Au6LiAgZn4 (I4/mmm, no. 139) by mBEEF (remark: doubtful: it includes the strain energy of another functional's geometry) → E_mix (ref. Au3AgZn2 and Au3LiZn2, both P4/mmm) -0.311 meV atom⁻¹